First-principles data

compound & symmetry & case & functional & result \\
\hline
O5SnW & No. 38 & - & PBEsol & ΔHf -1.83 eV per atom \\
Ba4CaTe5 & No. 139 & (110) plane strained biaxially by +0.8% & rev-vdW-DF2 & cell volume per atom 42.0 Å^3/atom \\
Ir4P4STe3 & No. 146 & (0001) plane strained biaxially by -3% & HISS & calculated bandgap 1.76 eV \\
AsBaHMg & No. 156 & - & PET-MAD-S 1.6 (machine-learned potential) & cell volume per atom 22.6 Å^3/atom \\